Simulation summary

[BLYP] LuMo2Si2 (I4/mmm): D(E) averaged from about 0.2 eV below to about 0.2 eV above EF = 0.834 states/eV per atom